Within RPBE+D3, orthorhombic CaMgCuO₃ (Imm2) (at 4 GPa) is found to have a computed bandgap energy of 0.00 eV.
trigonal Ge₃Si₅ (P3m1) was studied in DFT-PBEsol, where its cell volume per atom equals 21.1 Å3/atom.
tetragonal NaLaZr₂O₆ (I-42m) (+3% biaxial strain in the (001) plane, other dimensions held) was studied in DFT-PBE, where its nearest-neighbor distance averaged over all atoms equals 2.227 Å, its shortest center-to-vertex distance in the Na coordination polyhedron equals 2.756 Å and its distance from Na to its farthest first-shell neighbor equals 2.953 Å.
A 2D slab of Ga₂SeS was studied in DFT-r2SCAN (remark: doubtful), where its VBM depth below vacuum equals 6.16 eV.
rhombohedral CdZn₄S₄Se (R3m) (-1.2% uniaxial strain along [11-20]) was studied in MACE-MPA-0 (machine-learned potential), where its strain energy equals 0.710 meV atom⁻¹ and its σ_uniaxial (tensile > 0) equals -0.867 GPa.
Within MACE-MPA-0 (machine-learned potential), trigonal Ag₂PbAsI (P3m1) (-0.75% biaxial strain in the (0001) plane) is found to have a strain energy of 0.501 meV atom⁻¹ and an average of the two in-plane principal stresses (tension taken as positive) of -0.367 GPa.
tetragonal BaSrTi₂Se₆ (P4/mmm) was studied in MACE-MPA-0 (machine-learned potential), where its cell volume per atom equals 25.5 Å3/atom.
Within DFT-PBEsol, CsTlTiH6 (P3m1) is found to have a C13 of 13.01 GPa, a C33 of 18.01 GPa, a C44 of 11.60 GPa, a VRH Poisson's ratio of 0.243, a polycrystalline longitudinal sound velocity of 2.573 km/s and a transverse sound velocity v_t of the polycrystalline aggregate of 1.500 km/s.
tetragonal Pb₂ZrRuO₆ (P4/mmm) was studied in MACE-MPA-0 (machine-learned potential), where its lowest optical phonon frequency at Γ (imaginary shown as negative) equals -119.1 cm-1.
rhombohedral Li₂TaNbSe₆ (R3) was studied in DFT-PBE, where its ΔH_f equals -0.76 eV per atom.
Within DFT (LDA), rhombohedral ScIn₃O₆ (R-3) is found to have a computed bandgap energy of 1.77 eV.
cubic BaSrPb₂O₆ (Fm-3m) was studied in DFT-PBEsol (remark: doubtful), where its polycrystalline longitudinal sound velocity equals 5.079 km/s, its transverse sound velocity v_t of the polycrystalline aggregate equals 2.822 km/s and its Θ_D (elastic) equals 375.3 K.
rhombohedral Ga₄SeTe₅ (R-3m) (on the lattice of Sb4SeTe5) was studied in rev-vdW-DF2, where its nearest-neighbor distance averaged over all atoms equals 2.860 Å and its ⟨d_NN⟩ (Ga site, 6-fold coordination) equals 2.937 Å.
WTiCN (P-3m1) (-0.75% biaxial strain in the (0001) plane) was studied in WC (remark: doubtful: it includes the strain energy of another functional's geometry), where its strain energy equals 3.490 meV atom⁻¹.
Within DFT-PBE, rhombohedral Cs₄BiVCl₁₂ (R-3m) (remark: doubtful) is found to have a density of electronic states g(E) within roughly 0.4 eV on either side of the Fermi level of 0.372 states/eV per atom.
Within DFT-PBEsol, trigonal Cu₂CdSnO₄ (P-3m1) (at 8 GPa) (remark: doubtful) is found to have a density of electronic states g(E) within roughly 0.2 eV on either side of the Fermi level of 0.395 states/eV per atom.
hexagonal Cr₂Se₃O₉ (P6₃/m) was studied in DFT-r2SCAN, where its largest on-site spin moment equals 2.850 Bohr magnetons.
tetragonal La₃FeAl₂O₉ (P4/mmm) was studied in SevenNet-0 (machine-learned potential), where its cell volume per atom equals 11.5 Å3/atom.
monoclinic InGa₂P₃ (Cm) (+0.75% uniaxial strain along [100]) was studied in DFT-PBE, where its computed bandgap energy equals 1.18 eV.
cubic MnFeTi₄O₈ (F-43m) was studied in DFT-PBEsol, where its ΔH_f equals -2.49 eV per atom.
Within PBE0, rhombohedral RbIF₂ (R-3m) (on the lattice of CsIF2) is found to have a computed smallest valence-to-conduction band gap at the same k-point of 4.955 eV.
trigonal InGa₅P₅As (P3m1) (-1% uniaxial strain along [0001]) was studied in DFT-PBE, where its average strain perpendicular to the loading direction equals 0.190 %.
Within DFT (LDA), tetragonal ZrVN₂ (P4/mmm) (at 2.5 GPa) is found to have a net magnetic moment μ of 0.09 Bohr magnetons per atom.
monoclinic ZrNb₂RuSi₄ (Pm) was studied in PET-OMAD-S (machine-learned potential), where its bulk modulus K equals 176 GPa.